DFT results

1. Rb₂I₃BrF₂ in No. 63, Amm2 chemical order, 50% hetero-pairs: PET-MAD-S 1.6+D3(BJ) (machine-learned potential) volume 33.0 Å³ per atom